r2SCAN+rVV10//rev-vdW-DF2 gives the Langmuir–Hinshelwood step Ir(CH2CHCH2)3* + O* → Ir(CH2CHCH2)2(CH2CHCH)* + OH* on the (111) surface of Ir precovered with 5.0 O per nm² (A = 1.61 nm²) (remark: the same calculation in rev-vdW-DF2 missed its lab check on clean surfaces' barriers; the barrier may be too high, as the path starts above the reactants' lowest state; the clean surface's cell may differ in width; it binds differently on the clean surface) a change in apparent activation energy relative to the clean surface, both measured from the gas phase of 0.67 eV. r2SCAN+rVV10//rev-vdW-DF2 gives the surface reaction CH3OH(ads) → CH3(ads) + OH(ads) on C6H6-covered Mo(110) (1.7 C6H6 per nm²) (A = 1.75 nm²) (remark: the same calculation in rev-vdW-DF2 missed its lab check on clean surfaces' barriers; the program warned about an electronic state; the clean surface's cell may differ in width) a change in apparent activation energy relative to the clean surface, both measured from the gas phase of -0.08 eV. RPBE//rev-vdW-DF2 predicts that the reaction Rh(EtCp)(chd)* → Rh(chd)* + (EtCp)* on Rh(211) precovered with 7.9 NH per nm² (1.78 nm² cell, chd: 1,3-cyclohexadiene) (remark: only an estimate, as no saddle converged; it binds differently on the clean surface; the clean surface's value is doubtful) has a change in apparent activation energy relative to the clean surface, both measured from the gas phase of 3.77 eV. RPBE//rev-vdW-DF2 predicts that the reaction Si2Cl6* → 2 SiCl3* on Co/Si-terminated CoSi(100) precovered with 6.8 Cl per nm² (A = 1.17 nm²) (remark: the layer rearranges into a higher form than its reference, and a lower one may exist; only an estimate, as no saddle converged; it binds differently on the clean surface) has a change in apparent activation energy relative to the clean surface, both measured from the gas phase of 5.56 eV. optB88-vdW//rev-vdW-DF2 predicts that the elementary step SiHCl3* → SiCl3* + H* on tetragonal MoSi2(112) (Si termination) with C6H6 pre-adsorbed at 1.8 per nm² (A = 1.65 nm²) (remark: the same calculation in rev-vdW-DF2 missed its lab check on clean surfaces' barriers; only an estimate, as no saddle converged; the clean surface's cell may differ in width) has a change in apparent activation energy relative to the clean surface, both measured from the gas phase of -0.25 eV. r2SCAN+rVV10//rev-vdW-DF2 predicts that Ru(CH2CHCHCH2)(CO)3(a) → Ru(CH2CHCHCH2)(CO)2(a) + CO(a) on oxygen-precovered ruthenium (0001) at 10.1 O nm⁻² (A = 1.59 nm²) (remark: the same calculation in rev-vdW-DF2 missed its lab check on clean surfaces' barriers; the barrier may be too high, as the path starts above the reactants' lowest state; the saddle has no imaginary mode on a rigid slab; it binds differently on the clean surface) has a change in apparent activation energy relative to the clean surface, both measured from the gas phase of 2.39 eV. optB88-vdW//rev-vdW-DF2 predicts that the reaction Al(C2H5)3* → Al(C2H5)2* + C2H5* on Al-terminated RuAl(100) precovered with 2.5 Me-amd per nm² (1.61 nm² cell, Me-amd: N,N'-dimethylacetamidinate) (remark: the same calculation in rev-vdW-DF2 missed its lab check on clean surfaces' barriers; the layer rearranges into a higher form than its reference, and a lower one may exist; the clean surface's cell may differ in width) has a change in apparent activation energy relative to the clean surface, both measured from the gas phase of 0.68 eV. optB88-vdW//rev-vdW-DF2 gives H loss from SiH4* to give SiH3* and H* on the Si-terminated (111) facet of NiSi2 already carrying 13.0 Ni adatoms per nm² (A = 1.15 nm²) (remark: the same calculation in rev-vdW-DF2 missed its lab check on clean surfaces' barriers; it binds differently on the clean surface) a change in apparent activation energy relative to the clean surface, both measured from the gas phase of -1.87 eV. r2SCAN+rVV10//rev-vdW-DF2 gives the reaction Si3H8* → SiH3SiH2SiH2* + H* on Si-terminated MnP-type RhSi(011) (axes b < a < c) precovered with 4.4 CH2CHCH2 per nm² (A = 1.58 nm²) (remark: the same calculation in rev-vdW-DF2 missed its lab check on clean surfaces' barriers; the layer rearranges into a higher form than its reference, and a lower one may exist; the clean surface was searched harder than the layer; it binds differently on the clean surface) a change in apparent activation energy relative to the clean surface, both measured from the gas phase of 2.42 eV. rev-vdW-DF2 predicts that the reaction Ti(N(CH3)2)2Cl2* → Ti(CH3NCH2)(N(CH3)2)Cl2* + H* on Si-terminated C54-TiSi2(111) precovered with 7.3 CH3 per nm² (A = 1.36 nm²) (remark: this method missed its lab check on clean surfaces' barriers; the layer has a lower arrangement that the search missed; the surface itself rearranges; counts from the reactant's rearranged layer; may include a further rebuilding of the surface; it binds differently on the clean surface) has a change in apparent activation energy relative to the clean surface, both measured from the gas phase of 1.61 eV. RPBE//rev-vdW-DF2 predicts that the reaction Ni(iPr-dad)2* → Ni(CH3CH(CH3)NCHCHNC(CH3)CH3)(iPr-dad)* + H* on Ni/Si-terminated NiSi(111) precovered with 3.9 I per nm² (1.54 nm² cell, iPr-dad: 1,4-diisopropyl-1,4-diazabutadiene) (remark: it binds differently on the clean surface) has a change in apparent activation energy relative to the clean surface, both measured from the gas phase of 1.60 eV. RPBE//rev-vdW-DF2 gives the reaction NbBr5* → NbBr4* + Br* on Si-terminated NbSi2(10-12) precovered with 7.8 Cl per nm² (1.53 nm² cell) (remark: the layer has a lower arrangement that the search missed; the surface itself rearranges; the layer rearranges into a higher form than its reference, and a lower one may exist; it binds differently on the clean surface) a change in apparent activation energy relative to the clean surface, both measured from the gas phase of 2.80 eV. r2SCAN+rVV10//rev-vdW-DF2 predicts that the elementary step H2* → 2 H* on the Si-terminated (112) surface of tetragonal WSi2 bearing 8.0 preadsorbed Cl per nm² (A = 1.24 nm²) (remark: the same calculation in rev-vdW-DF2 missed its lab check on clean surfaces' barriers; the layer has a lower arrangement that the search missed; the surface itself rearranges; may include a further rebuilding of the surface; the saddle is mainly another motion than the bond's breaking; it binds differently on the clean surface) has a change in apparent activation energy relative to the clean surface, both measured from the gas phase of -0.02 eV.